- amorphous Zn2SiO4 with one added Mg atom, charge +2, mean over cells: r2SCAN (remark: a learned potential made the glass) atoms-in-molecules charge of Mg at the migration TS 1.76 e, transition-state total magnetic moment for migration 0.0 Bohr magnetons, nearest-neighbor distance of Mg at the transition state of migration 1.88 Å, E_strain(TS) of the amorphous host, migration 3.81 eV
- distorted, bare (100) slab of cubic TaN, Mg atom (bonded to 7 C, and to N of the surface) of intact adsorbed MgCp2, coverage 0.65 per nm²: r2SCAN on r2SCAN+rVV10 geometries (remark: the thin slab distorts; the surface is metastable, as it has a lower form; partly dissociated, with a bond stretched by over 18%) ground-state partial charge on Mg from Bader analysis 1.65 e, Q_Bader of Mg (final state, incl. core-hole charge) 2.05 e, screening electrons gained by the adsorbate with the core hole (Bader count, which overstates charge transfer) 0.66
- V2N (space group P-31m), added Mg atom, having taken the site of one V, which it pushed off: r2SCAN q_Bader(Mg) 1.64 e, atomic magnetic moment of magnesium 0 Bohr magnetons, relaxation volume 16.3 Å3, minimum Mg-N distance 2.06 Å
- NZr (space group #225), vacancy-mediated magnesium diffusion, on Zr's site, paired with a vacancy of Zr: r2SCAN q_Bader(Mg) at the transition state 1.70 e, m_Mg at the TS 0 Bohr magnetons, relaxation volume at the saddle point 1.3 Å3, shortest Mg-N interatomic distance at the saddle point 2.07 Å, shortest Mg-Zr interatomic distance at the saddle point 2.66 Å
- amorphous Hf41Si11N48 with one added Mg atom, relaxed from the largest voids, mean over sites: r2SCAN (remark: a learned potential made the glass) Bader charge of Mg at rest 1.63 e, volume enclosed by the zero-flux surfaces around Mg at its equilibrium site 5.7 Å3, Mg magnetic moment at the energy minimum 0 Bohr magnetons, d_min(Mg–X) at rest, X = any neighbouring atom 2.07 Å
- RhSi (space group #62), magnesium hopping between interstitial positions, axes b < a < c: r2SCAN Bader charge on Mg in the most stable configuration 1.59 e, magnetic moment of Mg in the lowest-energy state 0 Bohr magnetons, defect-induced volume change upon relaxation, lowest-energy state 18.4 Å3, closest Mg-Si contact in the lowest-energy structure 2.40 Å, closest Mg-Rh contact in the lowest-energy structure 2.42 Å
- monoclinic HfO2 (space group #14), magnesium–magnesium complex (MgHf–MgHf), charge -2, atom: Mg with 6 O at 2.05 to 2.32 Å, part of the defect: r2SCAN ground-state q_Bader(Mg) 1.70 e
- borosilicate glass with 4 B per 15 Si and one extra Mg atom, charge +1, mean over cells' lowest sites: r2SCAN (remark: the glass is a bond-switching model) QTAIM charge of Mg 1.10 e, net spin moment 1 Bohr magnetons
- B2Ti (space group #191), added Mg atom, having taken the site of one B, which it pushed off: r2SCAN q_Bader(Mg) 1.49 e, atomic magnetic moment of magnesium 0 Bohr magnetons, relaxation volume 22.1 Å3, minimum Mg-B distance 1.98 Å, minimum Mg-Ti distance 2.45 Å